Calculated properties

When the reaction SiH3Cl(g) → SiH3* + Cl* (dissociative adsorption) at two neighbouring rebonded atoms at a step's foot (bare Si and bare Si) on otherwise H-terminated Si(001)-(2×1) with rebonded SB steps (4.73 nm² supercell) is calculated with transition-state theory on rev-vdW-DF2//r2SCAN+rVV10 (remark: r2SCAN+rVV10 missed its lab check on barriers), the log10 of the rate in s⁻¹ per unoccupied site for gas-phase reactant at 1 Torr crossing the barrier at 400 °C is 3.9, the log10 of the rate in s⁻¹ per unoccupied site for gas-phase reactant at 1 Torr crossing the barrier at 600 °C is 3.5, the log10 of the rate in s⁻¹ per unoccupied site for gas-phase reactant at 1 Torr crossing the barrier at 800 °C is 3.4 and the log10 of the rate in s⁻¹ per unoccupied site for gas-phase reactant at 1 Torr crossing the barrier at 1000 °C is 3.3.